Crystal	Symmetry	Case	Theory	Remark	Effective mass of electrons [m_e]
Ag<sub>2</sub>BaO<sub>2</sub>	I4<sub>1</sub>/amd	same cell size and shape as SrAg<sub>2</sub>O<sub>2</sub>	r2SCAN meta-GGA	-	0.42
ZnMg<sub>5</sub>S<sub>6</sub>	C2/m	uniaxial strain ε = +1% along [100]	r2SCAN meta-GGA	-	0.42
TiMnO<sub>3</sub>-II	-	(0001)-plane biaxial strain: +1.5%	r2SCAN meta-GGA	doubtful	2.45
Mo4Se5S3	Cm	+1% uniaxial strain along [010], other dimensions held	rev-vdW-DF2	doubtful	0.67
Zn<sub>3</sub>Cd<sub>3</sub>SSe<sub>5</sub>	P3m1	-	DFT (PBE)	-	0.08
cubic BaZrO3	Pm-3m	+2.4% uniaxial strain along [111]	DFT (PBEsol)	-	0.47
TaSbO<sub>5</sub>	Amm2	uniaxial strain ε = -1.6% along [010]	DFT (PBEsol)	-	0.47
Ti<sub>2</sub>ZrPb<sub>3</sub>O<sub>9</sub>	P4mm	uniaxial strain ε = +0.5% along [001]	PW91	-	0.79
ordered MgS<sub>0.6</sub>Se<sub>0.4</sub>	R3m	-	DFT (PBE)	-	0.23
ZnSn<sub>3</sub>O<sub>4</sub>	P4mm	-	rVV10	doubtful	0.67
ordered AlTa<sub>0.5</sub>Nb<sub>0.5</sub>S<sub>4</sub>	C2	-	DFT (PBEsol)	-	0.74
NbBiSr<sub>2</sub>O<sub>6</sub>	Amm2	-	r²SCAN+rVV10	-	0.83